Ag₅Al₄ (100) surface (I4/mmm), 8.7 Å thin film; vdW-DF-cx (remark: doubtful); WF: 4.05 eV
Sr₂Ga₃ (100) surface (Fdd2), 10.4 Å thin film; r²SCAN; WF: 2.29 eV
Ti₄InSbN₂ (112̄0) surface (P6̄m2), 4.7 Å thin film; HSE; WF: 3.85 eV
NaCl-type cerium monoxide (001) surface, 7.4 Å thin film; HSE; WF: 2.11 eV